Calculations on Ga substituting for Al (site 2 of 2) in Sc3InAl2N6 (Pm) (1 in 8) with GW (G0W0@r2SCAN) yield a computed largest eigenvalue gap in the neighborhood of the Fermi level of 2.516 eV and a computed HOMO-LUMO gap of 2.516 eV.